Task: estimate the PBEsol on HSE06 geometries result for B on Si's site next to interstitial Fe in diamond cubic Si [Fd-3m] (charge +1, spin 2, about Cs symmetry, nucleus: Si with 4 Si at 2.37 to 2.45 Å and 1 Fe at 2.49 Å, 2.49 Å from the atom with the most spin).
Answer: local spin population from Voronoi analysis 0.082 electrons

Task: estimate the DD-PBE0 on HSE06 geometries result for the complex formed by O replacing C and O replacing C in 4H-silicon carbide (4H polytype, charge -1, spin 1/2, on the hexagonal site of C and the hexagonal site of C, about C1 symmetry, nucleus: Si with 1 O at 1.67 Å, 2 C at 1.87 to 1.88 Å and 1 Si at 2.35 Å, 2.92 Å from the atom with the most spin).
Answer: local spin population from Voronoi analysis 0.053 electrons